DFT results

According to hybrid DFT (HSE06), monoclinic Ta2P3 [C2/m] has a mean atomic volume of 17.3 Å³ per atom.